Cl₂IP₃Zn₆, two-dimensional (2D) nanosheet | DFT-PBE (remark: doubtful: it includes the strain energy of another functional's geometry) | ΔHf -0.44 eV/atom
aluminum antimonide (space group R-3m), two-dimensional (2D) nanosheet, 2 layers | DFT (LDA) | density of states N(E) averaged over approximately EF ± 0.2 eV 0.460 states/eV per atom
Ag₄Li₂MgZn (space group R-3m) | PET-OMAD-S (machine-learned potential) | bulk modulus K 67 GPa
N₅NbTi₄ (space group Immm) | DFT-PBE | density of states N(E) averaged over approximately EF ± 0.2 eV 0.455 states/eV per atom
ReTi (space group Cmmm) | DFT-PBE | calculated VBM–CBM gap 0.00 eV
Hg₄S₂SeTe (space group Cm), (010) surface plane, 10.8 Å film | DFT (LDA) | ionization energy 5.32 eV
Ga4AlAs2P2Sb (space group Cm) | hybrid DFT (HSE06) (remark: doubtful: it includes the strain energy of another functional's geometry) | Ga₄AlAs₄Sb–Ga₄AlP₄Sb mixing energy (Cm endmembers as reference) 2.045 meV per atom
LaScNb2O8 (space group C2) | DFT (LDA) | cell volume per atom 11.8 Å³/atom
AlAsInP (space group R3m), (11-20) surface plane, 12.2 Å film | HSE06@PBE | calculated VBM–CBM gap 1.65 eV
ordered SnS₁.₇₅Se₀.₂₅ (space group Cm), two-dimensional (2D) nanosheet, 2 layers | PBE+D3(BJ) | cleavage energy 0.34 J/m2
Pt5NiGe3Si (space group Amm2), Sn substituting for Ge (7-fold site), 1 in 9 | PET-MAD-S 1.6 (machine-learned potential) | substitution energy 0.23 eV
ordered W₀.₅Mo₀.₅, slab model of the (001) surface, about 9 Å thick ({110} on the underlying cubic axes), with Ta for the outermost Mo | DFT (LDA) | density of states N(E) averaged over approximately EF ± 0.2 eV 0.711 states/eV per atom
B1 lithium fluoride, neutral lithium monovacancy, 32-atom cell, Li-rich | DFT (r2SCAN) | defect formation enthalpy ΔHf 7.40 eV
ZnAuGe2 (space group Pmn21), (100) surface, 6.0 Å film | DFT-PBE | vacuum work function 4.38 eV
Cu₃SbSe₄ (space group I-42m), (100) surface plane, 5.6 Å film | WC (remark: doubtful: it includes the strain energy of another functional's geometry) | surface formation energy 0.58 J/m2
rhombohedral graphite (carbon) (space group R-3m), two-dimensional (2D) nanosheet, 1 layer | DFT (r2SCAN) (remark: doubtful) | vacuum work function 4.30 eV; vs measured: C (graphene): work function 4.5 eV (monolayer, neutral graphene)